Calculated properties

[HISS] monoclinic HfO2, hydrogen interstitial adjacent to a fluorine dopant on an oxygen site, O site in a shell of 4 Hf, mean radius 2.20 Å, charge states -1 and -2 with net moments of 1 μB and 0 μB respectively, the -1 state being metastable (remark: it has rearranged away from the named sites; one charge is never the lowest (negative U); the host also self-traps holes; such values missed their lab check): photon energy of vertical emission on hole capture at charge -2, if radiative = 4.92 eV
[r2SCAN] α-quartz SiO2 in P3221, silicon–oxygen divacancy, total spin moment of 1 μB in the +1 charge state and 0 μB in the 0 charge state (remark: one charge is never the lowest (negative U); such energies were too low in their lab check): Eem for electron capture at q = +1 (vertical, if radiative) = 4.30 eV, vertical optical ionization energy, hole to the valence band, initial charge state +1 = 2.31 eV
[HSE06] Si, substitutional tin impurity adjacent to a substitutional platinum impurity, total spin moment of 1 μB in the +1 charge state and 0 μB in the 0 charge state (remark: the spin is unsure; such energies were too low in their lab check): Eem for electron capture at q = +1 (vertical, if radiative) = 0.64 eV, vertical photoionisation energy for electron release from charge state 0 = 0.94 eV, photon energy of vertical emission on hole capture at charge 0, if radiative = 0.19 eV, vertical optical ionization energy, hole to the valence band, initial charge state +1 = 0.50 eV